Pr2 Pt2 Sc1 (C2/m) / DFT (r2SCAN) (remark: 4f moments left out) / largest atomic moment 0.07 μB / magnetisation 0.03 T / size of the spin polarisation at Fermi level 5 %